First-principles data

When AlFe8NbHf2 (space group R3m, #160) is calculated with r²SCAN, the Hf 5d partial density of states at the Fermi level per eV per Hf atom is 0.40, the Nb 4d partial density of states at the Fermi level per eV per Nb atom is 0.65, the Fe 3d partial density of states at the Fermi level per eV per Fe atom is 0.48 and the Al 3p partial density of states at the Fermi level per eV per Al atom is 0.30.